Crystal & Space group & Case & Functional & Work of adhesion to Mg(0001) by r2SCAN+rVV10 [J/m²] & Wetting ratio with Mg(0001) by r2SCAN+rVV10 \\
\hline
uranium iron arsenide UFeAs$_{2}$ & No. 129 & partner: Mg(0001), face: (1 1 0) & r²SCAN+rVV10 & 2.11 & 1.49 \\
scandium hafnium nitride ScHf$_{6}$N & No. 15 & - & r²SCAN+rVV10 & 2.69 & 1.901 \\